Formula; Theory; Remark; Result
a-HfO2/Zn3Au interface; r²SCAN; "a learned potential made the glass; this method failed a lab check: effective work function on HfO₂"; effective work function (EWF) 4.02 eV
a-HfO2/Cu3Sc interface; r²SCAN; "a learned potential made the glass; this method failed a lab check: effective work function on HfO₂"; effective work function (EWF) 3.59 eV
a-HfO2/Al3Zn interface; r²SCAN; "a learned potential made the glass; this method failed a lab check: effective work function on HfO₂"; effective work function (EWF) 3.50 eV
Bi3Ni on amorphous ZrO2; r²SCAN; "a learned potential made the glass; this method failed a lab check: effective work function on HfO₂"; effective work function (EWF) 4.32 eV
a-HfO2/Au3Y interface; r²SCAN; "a learned potential made the glass; this method failed a lab check: effective work function on HfO₂"; effective work function (EWF) 3.78 eV
a-ZrO2/In interface; r²SCAN; "a learned potential made the glass; this method failed a lab check: effective work function on HfO₂"; effective work function (EWF) 4.00 eV
MgNi on amorphous SiO2; r²SCAN; a learned potential made the glass; "effective work function (EWF) 3.26 eV; Φm,vac (separated metal slab) 3.29 eV; work of adhesion Wad for rigid separation 1.09 J m-2"
a-Al2O3/FeIr interface; r²SCAN; "a learned potential made the glass; this method failed a lab check: effective work function on HfO₂"; effective work function (EWF) 4.79 eV
a-HfO2/WZr interface; r²SCAN; "a learned potential made the glass; this method failed a lab check: effective work function on HfO₂"; effective work function (EWF) 3.52 eV
a-Al2O3/HfMg interface; r²SCAN; "a learned potential made the glass; this method failed a lab check: effective work function on HfO₂"; effective work function (EWF) 3.45 eV
a-HfO2/CoTi interface; r²SCAN; "a learned potential made the glass; this method failed a lab check: effective work function on HfO₂"; effective work function (EWF) 3.68 eV
a-Al2O3/W3Bi interface; r²SCAN; "a learned potential made the glass; this method failed a lab check: effective work function on HfO₂"; effective work function (EWF) 4.14 eV
PtSi3 on amorphous Al2O3; r²SCAN; "a learned potential made the glass; this method failed a lab check: effective work function on HfO₂"; effective work function (EWF) 4.12 eV
a-SiO2/Mo3Pt interface; r²SCAN; a learned potential made the glass; "effective work function (EWF) 4.29 eV; Φm,vac (separated metal slab) 4.25 eV; work of adhesion Wad for rigid separation 1.33 J m-2"
a-Al2O3/MoTa interface; r²SCAN; "a learned potential made the glass; this method failed a lab check: effective work function on HfO₂"; effective work function (EWF) 3.90 eV
a-SiO2/AlBe interface; r²SCAN; a learned potential made the glass; "effective work function (EWF) 3.86 eV; Φm,vac (separated metal slab) 4.14 eV; work of adhesion Wad for rigid separation 1.15 J m-2"